rev-vdW-DF2 predicts that the band of the Mo-O stretch of O bonded to Mo (mixed with the Si-O stretch of O bonded to Mo and Si; the higher in wavenumber of 2 such; one mode per cell) at the reacting site after the step O-MoOCl3* + H → O-MoOCl2* + HCl (earlier: MoOCl4 binds at O-H and loses Cl as HCl) on α-cristobalite SiO<sub>2</sub>(101) with a single-silanol density of 4.9 nm⁻² (supercell cross-section 1.6 nm²) (remark: the product may have lower forms) has a mean bond distance of the stretching bonds of 1.672 Å.